Q: What does GGA-PBEsol give for KAgN2S6 [R3m] (remark: doubtful: the cell and its end members may not have kept one structure)?
A: The energy of mixing from KNS3 and AgNS3 in the R3m structure is 19.99 meV/atom.